DFT results

Q: What does r2SCAN give for the (111) surface of Cu3Au-type NaPb₃ (thickness t = 8.4 Å)?
A: The surface energy is 0.34 J/m².

Q: What does PBEsol give for the (112̄0) surface of Na₃I₂Br [P6̄m2] (thickness t = 4.3 Å)?
A: The surface energy is 0.14 J/m².

Task: estimate the r2SCAN result for the (100) surface of Ti₄CN [I4̄m2] (thickness t = 8.3 Å) (remark: doubtful: it includes the strain energy of another functional's geometry).
Answer: surface energy 1.95 J/m²

Q: What does LDA give for the (100) surface of C54 TiGe2 [Fddd] (11.2 Å film) (remark: doubtful: it includes the strain energy of another functional's geometry)?
A: The surface energy is 1.87 J/m².